Computed values

According to r2SCAN, Zn₂AuMgY₄ in R3̄m, #166 has a principal component of the electric field gradient at the magnesium site of -0.51 ×10²¹ V/m², an EFG asymmetry parameter η at the Mg site of 0.00, a magnitude of the Mg quadrupole coupling constant of 2.45 MHz, a highest nuclear quadrupole resonance frequency of magnesium of 0.736 MHz, a principal component of the electric field gradient at the zinc site of 1.31 ×10²¹ V/m² and an EFG asymmetry parameter η at the Zn site of 0.00.